First-principles data

crystal  symmetry  system  method  remark  result
Cl on O's site in amorphous In-Ga-Zn oxide (In:Ga:Zn = 2:2:1)  -  at an O site originally bonded to Ga at 1.82 Å, Ga at 1.86 Å, Zn at 1.95 Å, Fermi level at the conduction band minimum, against ½Cl2 and ½O2  r2SCAN  a learned potential made the glass; not checked against measurements; one site in one model; includes a lasting rearrangement of the glass  defect formation energy, q = -1 3.22 eV
wurtzite GaN co-doped with Be (16.7% of cation sites) and Sn (16.7% of cation sites)  -  0 GPa, Ga32Be8Sn8N48 quasirandom supercell, single configuration, one polar domain  r2SCAN  not checked against measurements  piezoelectric tensor component e33 0.80 C/m²; piezoelectric tensor component e31 -0.40 C/m²; piezoelectric tensor component e15 -0.24 C/m²; substrate-clamped piezoelectric coefficient (e31,f) -0.61 C/m²
cleavage of the Ga–O bond in the Ga(OH)2(H2O)–OSn(OH)3 cluster (a model of In, Ga, Zn or Sn oxide, e.g. IGZO or ITO) by aqueous HF  -  3 additional explicit water molecules, 1 M etchant, pathway in which the metal first binds the incoming group  ωB97M-V/SMD//B3LYP-D4  this method missed its lab check; includes the metal's uptake of water; the metal may hold too few waters; forms with a further bridge, which can be much lower, were left out  Gibbs free energy of association of the separated reactants into the reactant complex at 25 °C -28.0 kJ mol⁻¹; free energy of TS1 (Ga–F formation with H transfer) relative to the isolated reactants at 25 °C -12.1 kJ mol⁻¹; free energy at 25 °C of the intermediate with the bond unbroken and a new non-aqua ligand on the metal centre, relative to the isolated reactants -84.3 kJ mol⁻¹; free energy of the second transition state (Ga–O bond breaking) relative to the isolated reactants at 25 °C -36.5 kJ mol⁻¹; G_rel of the product complex (25 °C, reference: infinitely separated reactants) -47.7 kJ mol⁻¹
TiN(001)/a-HfO2/TiN(001) stack  -  added O atom (bonded to 4 Ti at 1.89 to 1.90 Å; 3.2 Å into the electrode from the electrode's outer plane) at interstitial O (3.2 Å into the electrode from the electrode's outer plane) in a stack  PBEsol ΔSCF on r²SCAN geometries  atoms' shifts narrowly missed their lab check; one small model of the interface; the stack has a lower, rebuilt form; the shift's zero is unsure by a few tenths of an eV; includes this model's interface dipole  O 1s core-level shift (CLS) referenced to the average binding energy 3 to 5.5 Å from the metal in amorphous HfO2 with the defect absent -0.61 eV; initial-state component of the O 1s CLS vs. the mean line in defect-free a-HfO2 at 3–5.5 Å from the metal 0.13 eV; screening part of the O 1s XPS chemical shift, measured from the mean line position 3–5.5 Å away from the metal in amorphous HfO2 with the defect absent -0.74 eV
gas-phase reaction CH3CH2OH + SiF(OSiH3)3 → HF + Si(OSiH3)3(OCH2CH3)  -  second reactant: a molecular model of a fluoride; surface modeled: silica  ωB97M-V//ωB97X-D3(BJ)  not checked against measurements  heat of reaction ΔH at 298 K 31.3 kJ mol⁻¹; Gibbs free energy of reaction at 100 °C and 1 bar 42.1 kJ mol⁻¹; Gibbs free energy of reaction at 200 °C and 1 bar 45.7 kJ mol⁻¹; Gibbs free energy of reaction at 300 °C and 1 bar 49.3 kJ mol⁻¹; Gibbs free energy of reaction at 400 °C and 1 bar 52.8 kJ mol⁻¹
Sr2Au6Ga3  R-3c, no. 167  r2SCAN-relaxed structure  PBEsol + Boltzmann transport with a constant mean free path  not checked against measurements  three-axis average of the transverse orbital MR at a field-mean free path product of 100 T nm 5.4 %; three-axis average of the transverse orbital MR at a field-mean free path product of 1000 T nm 110 %; orbital Δρ/ρ (B ∥ I, three-axis average, Bℓ = 100 T nm) 3.0 %; orbital Δρ/ρ (B ∥ I, three-axis average, Bℓ = 1000 T nm) 41 %
interstitial O in a non-crystalline In-Ga-Zn mixed oxide (In:Ga:Zn = 3:1:1 by moles of metal)  -  site forming a peroxide in charge state 0, one O bonded to Ga (1.97 Å) and In (2.19 Å), the other to Zn (2.01 Å) and In (2.20 Å)  r2SCAN  a learned potential made the glass; not checked against measurements, and a related check on crystals missed; one site in one model  (0/-2) defect level above the top of the valence band 0.62 eV
magnesium-doped ZrO2 in the polar Pca2_1 phase, Mg on 3.12% of cation sites with compensating V_O on 1.56% of O sites  -  (001) epitaxial film, +1% biaxial strain, alloy modeled by one Zr31MgO63 SQS  r²SCAN+rVV10  -  mean BEC of Mg 2.27 e; mean BEC of Zr 5.34 e; mean BEC of O -2.66 e
Ge–H bond cleavage by H2O in the GeH(SiH3)F–H cluster model of SiGe in aqueous solution  -  neat H₂O, associative path, 3 added explicit H₂O  LC-ωPBE-D3(BJ)/SMD//B3LYP-D4  this method missed its lab check; the change with temperature is unreliable; ωB97M-V's barriers for Ge and SiGe are far above those from measured etch rates  common logarithm of the transition-state theory (TST) rate per bond per second in pure water at 80 °C -8.7; common logarithm of the transition-state theory (TST) rate per bond per second in pure water at 160 °C -6.2
wurtzite GaN  P63mc  Co on Ga's site, charge -1, spin 3/2, about C3v symmetry, nucleus: Co with 4 N at 2.02 to 2.03 Å, part of the defect and with the most spin  PBEsol on HSE06 geometries  transition-metal guests' couplings missed their lab check; the orbital term is left out, and may be large  one-third of the trace of the ⁵⁹Co hyperfine tensor -92.3 MHz; axial hyperfine interaction constant b for Co-59 (A∥ = a + 2b) -2.33 MHz
wurtzite-phase AlN(0001) layer between two tungsten (110) contacts held at the same potential  -  6-cation-layer monodomain film, abrupt interfaces, body-centered cubic tungsten strained to match  PBEsol with a finer k-mesh on r²SCAN+rVV10 geometries  the same calculation in HSE06 missed its lab check; the film is so thin that its interfaces distort its middle  Schottky barrier for electrons Φ_Bn (P away from the contact) 1.70 eV; E_C − E_F at the interface that the polarisation points towards 2.47 eV; E_F − E_V at the interface that the polarisation points away from 2.55 eV; depth of the valence-band maximum below the electrode Fermi level (P toward the interface) 1.78 eV
gas-phase reaction TaF4I → TaF4 + I  -  -  a collision-limit estimate on CCSD(T)//PBE0-D3(BJ)  not checked against measurements  maximum possible log10 k∞ at 200 °C, k∞ in s⁻¹ -12.6; maximum possible log10 k∞ at 300 °C, k∞ in s⁻¹ -7.5; maximum possible log10 k∞ at 400 °C, k∞ in s⁻¹ -3.9
N_O in amorphous Ga-Zn oxide (Ga:Zn = 1:5)  -  E_F = E_C, relative to ½N2 and ½O2, O site with Zn neighbors at 1.85, 1.94, 2.02 and 2.44 Å in the pristine host  r2SCAN  a learned potential made the glass; not checked against measurements, and a related check on crystals missed; one site in one model; includes a lasting rearrangement of the glass  defect formation energy, q = -1 3.45 eV
gas-phase reaction Hf(CH3O)(MeCp)2(CH3) + cyclo[OSiH2OSiH2] → Hf(OSiH2OSiH2OCH3)(MeCp)2(CH3)  -  second reactant: a molecular model of a siloxane ring of two Si; surface modeled: silica  PW6B95-D3(BJ)//ωB97X-D3(BJ)  not checked against measurements  298 K enthalpy of the transition structure for elementary step 2 of 2 on the singlet PES relative to infinitely separated reactants -104.5 kJ mol⁻¹
Ni2B  I4/mcm, no. 140  single-crystalline, (100) top surface, I ∥ [001], specularity parameter p = 0 at all surfaces  r²SCAN + a Boltzmann size-effect model  not checked against measurements; its bulk resistivity comes from a calculation that missed its lab check  thin-film resistivity at 295 K and 5 nm thickness 10.6 uOhm cm; thin-film resistivity at 295 K and 10 nm thickness 8.45 uOhm cm; thin-film resistivity at 295 K and 20 nm thickness 7.27 uOhm cm
β-Si3N4  -  Mg incorporated on the Si sublattice, charge 0, spin 1, about Cs symmetry, nucleus: Si with 4 N at 1.72 to 1.73 Å, 4.12 Å from the atom with the most spin, mean of 3 alike  PBEsol on HSE06 geometries  the isotropic part lacks core polarization  A_iso(²⁹Si) 8.28 MHz; anisotropic HF interaction constant b for ²⁹Si (defined by A∥ = a + 2b) 0.04 MHz